formula, space group, system, theory, remark, result, expt.
zinc(II) oxide, F-43m, +2% biaxial strain in the (001) plane, r2SCAN, -, "hole mass (harmonic mean over directions) 0.480 m_e; energy relative to the unstrained cell 2.880 meV/atom; mean in-plane stress, positive in tension 1.798 GPa", "unstrained ZnO (wurtzite, P63mc): hole mass = 0.59 m_e"
AlBN2, P-4m2, -, LDA, doubtful, hole mass (harmonic mean over directions) 0.721 m_e, -
3C-SiC, F-43m, +1% biaxial strain in the (110) plane, SCAN, -, "hole mass (harmonic mean over directions) 0.476 m_e; energy relative to the unstrained cell 2.988 meV/atom; mean in-plane stress, positive in tension 5.814 GPa", "unstrained SiC (3C, F-43m): hole mass = 0.45 m_e"
cubic cerium(IV) oxide, -, -2% uniaxial strain along [111], LAK, doubtful, hole mass (harmonic mean over directions) 1.492 m_e, -